Calculated properties

At the r2SCAN+rVV10 level, one Cl2 molecule on free-standing monolayer h-BN with a ten-atom hole (two fused rings) whose 8 rim atoms each carry one H (the relaxed defect's two sides differ, and one is called the upper) (remark: the molecule can also react with the sheet) shows a ΔE_ZPE from the free gas to the transition state for permeation of 0.022 eV.